Within DFT-HSE06, the complex formed by H at an interstitial site and Sr replacing Hf in baddeleyite-type hafnia (total spin moment of 1 μB in the 0 charge state and 0 μB in the -1 charge state) (remark: one charge is never the lowest (negative U); the host also self-traps holes; such energies were too low in their lab check) is found to have a vertical absorption energy for exciting a valence band electron to the defect at charge 0 of 2.58 eV.